Computed values

GFN1-xTB (tight binding) predicts that TlGa2AlAs4 in I-42m has a VRH shear modulus G of 22.89 GPa, an aggregate Young's modulus Y (VRH) of 59.49 GPa, an elastic stiffness coefficient c11 of 69.68 GPa, an elastic stiffness coefficient c12 of 39.77 GPa, an elastic stiffness coefficient c13 of 38.31 GPa and an elastic stiffness coefficient c33 of 72.02 GPa.